Calculated properties

compound	space group	method	remark	heat of formation [eV/atom]
MgHg3SeTe2S	Pm	PET-OMat-S (machine-learned potential)	-	-0.35
RbMgTlF₄	No. 107	r²SCAN+D3(BJ)	-	-3.08
ScAl₃GeO₈	No. 8	MACE-MPA-0+D3(BJ) (machine-learned potential)	-	-2.99
Ru2CoAl3	P4/mmm	RPA@PBEsol	doubtful: it includes the strain energy of another functional's geometry	-0.59
InGaBSb₃	No. 44	hybrid DFT (HSE06)	doubtful: it includes the strain energy of another functional's geometry	0.15
La₃Y₃Li₃Mg₂Al	No. 44	MACE-MPA-0 (machine-learned potential)	-	-0.06
Ge₃S₄Se₂	No. 12	rVV10	-	-0.21
ordered GaP₀.₅As₀.₅	No. 8	r²SCAN+rVV10	-	-0.46
ordered LiGaS₀.₅Te₁.₅	No. 5	DFT-PBEsol	-	-0.69
CsCl₃	No. 166	RPA@r²SCAN	-	-1.20
KTlH₂I₄	No. 97	DFT (r2SCAN)	-	-0.73
BaCu2O2	I41/amd	DFT (r2SCAN)	-	-1.50
BaPdNiSi	No. 160	hybrid DFT (HSE06)	-	-0.59
SbAl2B2As5	R3m	r²SCAN+D3(BJ)-ATM+SOC	doubtful: it includes the strain energy of another functional's geometry	0.07
Sr4GeSI2	P2/m	r²SCAN+rVV10	doubtful: it includes the strain energy of another functional's geometry	-1.72
Ni8Ga	I4/mmm	hybrid DFT (HSE06)	doubtful	-0.18
Ti₂Au₄Ni₂B	No. 139	DFT-PBEsol	-	-0.06
ordered MgSe₀.₅Te₀.₅	No. 123	LAK	-	-0.98
GaBP₂	No. 115	DFT-PBEsol	-	-0.21
Zr₃Te	No. 223	SCAN+rVV10	-	-0.45
ordered PbS₀.₄Se₀.₆	No. 166	hybrid DFT (HSE06)	-	-0.59
NbCrN	P4/nmm	RPA@r²SCAN	-	-0.83
TaNb₂Ru	No. 216	rMS-RPBEl	-	-0.26
ordered Hf₀.₅Ti₀.₅MoSi₂	No. 6	TM	doubtful: it includes the strain energy of another functional's geometry	-0.65
ordered Cd₀.₅Zn₀.₅S₀.₂₅Te₀.₅Se₀.₂₅	No. 6	DFT (LDA)	doubtful: it includes the strain energy of another functional's geometry	-0.46
Al₃BN₂P₂	No. 115	DFT (r2SCAN)	-	-0.88
Ba₂Zn₂SiIn	No. 187	DFT (LDA)	-	-0.34
VMnAl₂	No. 216	DFT-PBEsol	-	-0.26
HgB₂C₈N₈	No. 164	rev-vdW-DF2	-	0.33
CaRu₂GeP	No. 107	PET-OMat-S (machine-learned potential)	-	-0.74
Ca₂Zn₂AsS₂Cl	No. 44	DFT (r2SCAN)	-	-1.34
SrCaLaTaO₆	No. 8	DFT (r2SCAN)	-	-3.35